Computed values

Within r2SCAN, the 13 O atoms (those within 4 Å of the defect) at an O vacancy (charge +2; the missing O was bonded to 2 In and 1 Zn; nearest metals In at 2.2 Å, Zn at 2.5 Å, Ga at 2.9 Å, In at 3.4 Å and Zn at 3.5 Å) in amorphous InGaZnO4 (cooled at 3 K/ps) (remark: not checked against measurements; a learned potential made the glass; without the cell's charged background, about 0.2 eV higher per unit of positive charge) is found to have a mean initial-state chemical shift in O 1s binding energy with respect to the same sites in the defect-free host of 0.26 eV.
The etch step (*O)2SiF2 + CHF3(g) → (*O)SiF3 + *OCHF2 (CHF3 breaking the Si-O back bond; once the site has reacted with 1 HF) on (101) surface of α-cristobalite SiO<sub>2</sub> with 4.9 fluorine atoms per square nanometer (cell area 1.63 nm²) was studied in r2SCAN+rVV10, where its interatomic distance between the newly bonded Si and F atoms in the product equals 1.56 Å and its interatomic distance between the newly bonded O and C atoms in the product equals 1.38 Å.